Mg6Ca3Sb2NAs3 (P31m, trigonal) was studied in PET-MAD-S 1.6 (machine-learned potential), where its lowest optical phonon at the zone centre (negative if imaginary) equals 93.78 cm⁻¹. MnCuS2 (P6_3/mmc, hexagonal) was studied in MACE-MPA-0 (machine-learned potential), where its lowest optical phonon at the zone centre (negative if imaginary) equals 41.42 cm⁻¹. Within DFT-PBEsol, Cu4La2P3 (I-4m2, tetragonal) is found to have a lowest optical phonon at the zone centre (negative if imaginary) of 48.01 cm⁻¹. Within SevenNet-l3i5 (machine-learned potential), LaSiNbO6 (P-31c, trigonal) is found to have a lowest optical phonon at the zone centre (negative if imaginary) of 80.63 cm⁻¹.